Computed values

cleavage of SiH2I2* into SiHI2* and H* on CoSi(100) with Co/Si termination and 1.9 preadsorbed EtCp per nm², 1.56 nm² of surface per periodic cell by harmonic transition-state theory on r2SCAN+rVV10//rev-vdW-DF2 (remark: the same calculation in rev-vdW-DF2 missed its lab check on clean surfaces' barriers; it may split as it lands; the slab's lower magnetic state isn't used) => log10 of the forward rate constant in s⁻¹ (200 °C) 11.1, log10 of the forward rate constant in s⁻¹ (300 °C) 11.5, log10 of the forward rate constant in s⁻¹ (400 °C) 11.8
reaction Rh(C2H4)2(acac)* → Rh(C2H4)(acac)* + C2H4* on Rh(111) precovered with 11.4 Al per nm², 1.57 nm² cell, acac: acetylacetonate by harmonic transition-state theory on rev-vdW-DF2 (remark: this method missed its lab check on clean surfaces' barriers; the surface itself rearranges; it may split as it lands; the layer has a lower arrangement that the search missed; the barrier may be far too high, as the path may not begin at the reactant's lowest pose; the search may have missed a lower arrangement of the layer; may be too fast, as any rise to the separated fragments isn't counted) => log10 of the forward rate constant in s⁻¹ (200 °C) 0.9, log10 of the forward rate constant in s⁻¹ (300 °C) 3.2, log10 of the forward rate constant in s⁻¹ (400 °C) 4.9
RuH2(PF3)4* → RuH2(PF3)3* + PF3* on Al/Ru-terminated RuAl(110) by harmonic transition-state theory on rev-vdW-DF2 (remark: this method missed its lab check on barriers; a pose with a barely broken bond is lower; only an estimate, as no saddle converged) => log10 of the forward rate constant in s⁻¹ (200 °C) 9.4, log10 of the forward rate constant in s⁻¹ (300 °C) 10.0, log10 of the forward rate constant in s⁻¹ (400 °C) 10.3
HfNI2* dissociation to HfI2* and N* on HfN(100) with mixed Hf/N termination by harmonic transition-state theory on rev-vdW-DF2 (remark: this method missed its lab check on barriers) => log10 of the forward rate constant in s⁻¹ (200 °C) -20.7, log10 of the forward rate constant in s⁻¹ (300 °C) -14.9, log10 of the forward rate constant in s⁻¹ (400 °C) -10.8, log10 of the backward rate constant in s⁻¹ (300 °C, per site at unit coverages) 7.5
the reaction Al(EtCp)I* → AlI* + (EtCp)* on Al-terminated Ni2Al3(10-11) by harmonic transition-state theory on r2SCAN+rVV10//rev-vdW-DF2 (remark: the same calculation in rev-vdW-DF2 missed its lab check on barriers; no saddle, as the path falls straight to the products) => log10 of the forward rate constant in s⁻¹ (200 °C) 10.8, log10 of the forward rate constant in s⁻¹ (300 °C) 11.2, log10 of the forward rate constant in s⁻¹ (400 °C) 11.4, log10 of the backward rate constant in s⁻¹ (300 °C, per site at unit coverages) 6.8
cleavage of CH3C(CH2)N* into CH2C(CH2)N* and H* on Al/Cu-terminated η2-CuAl(001) (setting with b shortest and a longest) by harmonic transition-state theory on optB88-vdW//rev-vdW-DF2 (remark: the same calculation in rev-vdW-DF2 missed its lab check on barriers; the barrier may be too low, as DFT didn't follow the whole path) => log10 of the forward rate constant in s⁻¹ (200 °C) 2.1, log10 of the forward rate constant in s⁻¹ (300 °C) 3.9, log10 of the forward rate constant in s⁻¹ (400 °C) 5.2, log10 of the backward rate constant in s⁻¹ (300 °C, per site at unit coverages) 4.9
dissociation of adsorbed TiF4 into adsorbed TiF3 and F on the Si-terminated C54-TiSi2(111) surface precovered with 3.7 N(CH3)2/nm², 1.36 nm² of surface per periodic cell by harmonic transition-state theory on r2SCAN+rVV10//rev-vdW-DF2 (remark: the same calculation in rev-vdW-DF2 missed its lab check on clean surfaces' barriers; the saddle has no imaginary mode on a rigid slab; the surface itself rearranges; the layer rearranges into a higher form than its reference, and a lower one may exist; may be too fast, as any rise to the separated fragments isn't counted) => log10 of the forward rate constant in s⁻¹ (200 °C) 7.9, log10 of the forward rate constant in s⁻¹ (300 °C) 8.3, log10 of the forward rate constant in s⁻¹ (400 °C) 8.6, log10 of the reaction probability per collision from the gas (300 °C, if the layer doesn't block it) -3.0
the reaction CH3NH* → CH3N* + H* on Si-terminated HfSi(210) (axes b < c < a) by harmonic transition-state theory on RPBE//rev-vdW-DF2 => log10 of the forward rate constant in s⁻¹ (200 °C) 4.5, log10 of the forward rate constant in s⁻¹ (300 °C) 6.0, log10 of the forward rate constant in s⁻¹ (400 °C) 7.1, log10 of the backward rate constant in s⁻¹ (300 °C, per site at unit coverages) 0.9
surface reaction MoO2Br2_ad → MoO2Br_ad + Br_ad on Si-terminated MoSi2(112) (tetragonal phase) in the presence of 8.1 coadsorbed Cl per nm², 1.24 nm² of surface per periodic cell by harmonic transition-state theory on optB88-vdW//rev-vdW-DF2 (remark: the same calculation in rev-vdW-DF2 missed its lab check on clean surfaces' barriers; the surface itself rearranges; an adsorbed state may be short-lived; the layer has a lower arrangement that the search missed; the barrier may be far too high, as the path may not begin at the reactant's lowest pose; the saddle has no imaginary mode on a rigid slab; the layer rearranges into a higher form than its reference, and a lower one may exist; may include a further rebuilding of the surface; may be too fast, as any rise to the separated fragments isn't counted) => log10 of the forward rate constant in s⁻¹ (200 °C) -5.3, log10 of the forward rate constant in s⁻¹ (300 °C) -2.4, log10 of the forward rate constant in s⁻¹ (400 °C) -0.4
the reaction Ni(dmap)2* → Ni(CH3N(CH3)CH2C(CH3)O)(dmap)* + H* on Al/Ni-terminated NiAl(110) precovered with 21.9 Ni per nm², 1.64 nm² cell, dmap: 1-dimethylamino-2-propoxide by harmonic transition-state theory on RPBE//rev-vdW-DF2 (remark: may include the slab's own magnetism; may be too fast, as any rise to the separated fragments isn't counted) => log10 of the forward rate constant in s⁻¹ (200 °C) 5.5, log10 of the forward rate constant in s⁻¹ (300 °C) 6.9, log10 of the forward rate constant in s⁻¹ (400 °C) 7.9, log10 of the reaction probability per collision from the gas (300 °C) -6.7
the reaction H2O* → OH* + H* on Ru(10-15) precovered with 1.8 PhEt per nm², 1.69 nm² cell, PhEt: ethylbenzene by harmonic transition-state theory on r2SCAN+rVV10//rev-vdW-DF2 (remark: the same calculation in rev-vdW-DF2 missed its lab check on clean surfaces' barriers) => log10 of the forward rate constant in s⁻¹ (200 °C) 7.1, log10 of the forward rate constant in s⁻¹ (300 °C) 8.1, log10 of the forward rate constant in s⁻¹ (400 °C) 8.8, log10 of the backward rate constant in s⁻¹ (300 °C, per site at unit coverages) -1.0
reaction Si3H8* → SiH3SiH2* + SiH3* on Ru/Si-terminated CsCl-type RuSi(110) precovered with 3.1 PF3 per nm², 0.97 nm² of surface per periodic cell by harmonic transition-state theory on r2SCAN+rVV10//rev-vdW-DF2 (remark: the same calculation in rev-vdW-DF2 missed its lab check on clean surfaces' barriers; an adsorbate has partly split; it may split as it lands; the saddle has no imaginary mode on a rigid slab; the barrier may be too low, as DFT didn't follow the whole path) => log10 of the forward rate constant in s⁻¹ (200 °C) 0.7, log10 of the forward rate constant in s⁻¹ (300 °C) 2.7, log10 of the forward rate constant in s⁻¹ (400 °C) 4.2
the reaction CH3CH2I* → CH2CH2I* + H* on Mo(110) precovered with 5.3 Br per nm², 1.12 nm² cell by harmonic transition-state theory on rev-vdW-DF2 (remark: this method missed its lab check on clean surfaces' barriers; the layer rearranges into a higher form than its reference, and a lower one may exist; the saddle is mainly another motion than the bond's breaking; further bonds break past the saddle) => log10 of the forward rate constant in s⁻¹ (200 °C) 10.4, log10 of the forward rate constant in s⁻¹ (300 °C) 10.8, log10 of the forward rate constant in s⁻¹ (400 °C) 11.2
IrF6* → IrF5* + F* on Ir(211) precovered with 7.3 CO/nm², 1.09 nm² of surface per periodic cell by harmonic transition-state theory on rev-vdW-DF2 (remark: this method missed its lab check on clean surfaces' barriers; the layer has a lower arrangement that the search missed; the barrier may be too high, as the path starts above the reactants' lowest state; the layer rearranges into a higher form than its reference, and a lower one may exist; may be too fast, as any rise to the separated fragments isn't counted) => log10 of the forward rate constant in s⁻¹ (200 °C) 5.3, log10 of the forward rate constant in s⁻¹ (300 °C) 6.6, log10 of the forward rate constant in s⁻¹ (400 °C) 7.4
surface reaction WOF4_ad → WF4_ad + O_ad on Si-terminated WSi2(112) (tetragonal phase) in the presence of 7.2 coadsorbed H per nm², 1.24 nm² of surface per periodic cell by harmonic transition-state theory on r2SCAN+rVV10//rev-vdW-DF2 (remark: the same calculation in rev-vdW-DF2 missed its lab check on clean surfaces' barriers; DFT didn't follow the whole path; may be too fast, as any rise to the separated fragments isn't counted) => log10 of the forward rate constant in s⁻¹ (200 °C) 0.5, log10 of the forward rate constant in s⁻¹ (300 °C) 2.4, log10 of the forward rate constant in s⁻¹ (400 °C) 3.7, log10 of the reaction probability per collision from the gas (300 °C, if the layer doesn't block it) -9.2
cleavage of Ni(CH2CHCH2)2* into Ni(CH2CHCH2)(CH2CCH2)* + H* on a NiSi2(111) slab terminated by Si and pre-covered by 5.2 CH3 per nm², 1.15 nm² of surface per periodic cell by harmonic transition-state theory on RPBE//rev-vdW-DF2 (remark: the surface itself rearranges; may be too fast, as any rise to the separated fragments isn't counted; the reactant is unbound in this method, so this means little) => log10 of the forward rate constant in s⁻¹ (200 °C) -4.6, log10 of the forward rate constant in s⁻¹ (300 °C) -1.5, log10 of the forward rate constant in s⁻¹ (400 °C) 0.7